DFT results

According to r²SCAN+rVV10, clean GaSb(110) with adsorbed HBr (molecular adsorption, coverage 0.63 nm⁻²) (remark: at best metastable, as a reacted form is lower in r2SCAN+rVV10) has a min. d(Br–Ga), adsorbate Br to surface Ga of 3.01 angstrom and a largest Δd(Br-H) on adsorption of 0.010 angstrom.